DFT results

Q: What does LDA give for Ga2 In2 S1 Se3 [No. 156]?
A: The mean electron effective mass is 0.10 electron masses.

Task: estimate the PET-OMAD-S (machine-learned potential) result for AlZrCN [P4/mmm].
Answer: lowest optical phonon at the zone centre (negative if imaginary) 98.11 cm⁻¹

Task: estimate the RPBE result for ScGe2NbO6 [Amm2].
Answer: computed smallest direct gap 2.905 eV

Q: What does LDA (VWN) give for As1 Br1 Na1 Y1 [No. 160] (at 2 GPa)?
A: The computed smallest direct gap is 1.923 eV.

Q: What does PET-OMat-S (machine-learned potential) give for intermetallic RuMn2Pd [No. 123] (remark: doubtful: it relaxed to a cell whose proportions differ from the given one's by over 8%)?
A: The bulk modulus is 155 GPa.

Task: estimate the PBEsol result for BaAs2 [P6/mmm].
Answer: density of states within about 0.2 eV of the Fermi level 0.467 states/eV per atom and mean Fermi velocity 4.460 10⁵ m/s

Q: What does HSE06 give for Ga4 S1 Se2 Te1 [No. 156] (-4.5% biaxial strain in the (0001) plane)?
A: The computed smallest direct gap is 1.280 eV.

Q: What does EAM (force field) give for B2 MgPd (+1% uniaxial strain along [001])?
A: The energy relative to the unstrained cell is -0.081 meV/atom and the uniaxial stress, positive in tension is -0.149 GPa.